Simulation summary

At the LDA on r2SCAN+rVV10 geometries level, paired Si_Hf and V_O at the 180° DW on (100) in o-Hf$_{0.5}$Zr$_{0.5}$O$_{2}$ (Pca2_1) (polar layers in register with the tetragonal pattern reversed, cation planes alternating along c, 0 charge state, complex at non-polar parent-cell coordinates (0, 0, 0) and (0.25, -0.25, 0.25), 3-fold O site, one defect per 51 Å² wall area, wall motion with O crossing the cation layer plane) (remark: not checked against measurements; the defect partly reverses its neighbours; the wall slides freely from some places; an upper bound) shows an overall barrier to wall passage through the defect, lower-barrier direction of 1.040 eV and a highest overall energy barrier for domain-wall motion past the defect in the harder direction of 1.127 eV.
At the PBEsol on r2SCAN+rVV10 geometries level, paired Sr_Hf and V_O at the 180° DW on (100) in o-Hf$_{0.5}$Zr$_{0.5}$O$_{2}$ (Pca2_1) (polar layers in register with the tetragonal pattern reversed, cation planes alternating along c, 0 charge state, complex at non-polar parent-cell coordinates (0, 0, 0) and (0.25, -0.25, 0.25), 3-fold O site, one defect per 51 Å² wall area, wall motion with O crossing the cation layer plane) (remark: not checked against measurements; the wall slides freely from some places; a well on the path isn't counted) shows an overall barrier to wall passage through the defect, lower-barrier direction of 1.287 eV and a highest overall energy barrier for domain-wall motion past the defect in the harder direction of 1.295 eV.